DFT results

We ran HSE on a (110) film of Cu3RuY4 (around 7 angstroms thick, outermost copper swapped out for zinc) (remark: doubtful) and found that its DOS near E_F (about ±0.2 eV) is 0.745 states/eV per atom.

When a Bi dopant on a Se site (site 3 of 4) in ordered HfS0.8Se0.8Te0.4 (No. 8) (substitution level 1/8) is calculated with r2SCAN+D3(BJ), the a is 32.58 Å, the b lattice parameter is 3.743 Å, the lattice parameter c is 6.350 Å, the mean dopant–neighbour distance over the 3 closest atoms is 2.969 Å and the change in cell volume per atom is 0.297 %.

We ran r2SCAN+rVV10 on an Au dopant on a Zn site in ordered Mg0.5Zn0.5SiP2 (No. 82) (substitution level 1/5) and found that its total magnetization of the cell is 0.989 μ_B and its max. atomic spin moment m_s is 0.159 μ_B.

We ran GGA-PBEsol on the (11-20) face of TlLaSeTe (No. 160) (4.5-Å-thick slab) and found that its E_vac − E_VBM is 4.83 eV.

When the (001) face of Ni4SrP2 (No. 136) (8.7-Å-thick slab) is calculated with r²SCAN, the surface energy γ is 1.41 J m-2.

We ran r²SCAN on SnPb5SeTe5 (Pm) and found that its average volume per atom is 33.8 Å³ per atom.

When a neutral missing Al atom (site 4 of 4) in Al8LaCa3 (No. 160) (48-atom supercell) is calculated with HSE12s, the DOS near E_F (about ±0.4 eV) is 0.434 states/eV per atom.

When the (001) surface of CaMgS2 (Cmcm) (13.7 Å film) is calculated with HSE, the surface energy γ is 0.30 J m-2.